At the r2SCAN level, PbThMo₁₀Re₂Se₆S₁₀ [P-1, triclinic] shows an energy of formation of -0.87 eV/atom.